With LAK, we obtain for Cd3PtGa3Ge2 [P-62m] (at 6 GPa) a volume of 19 Å³/atom.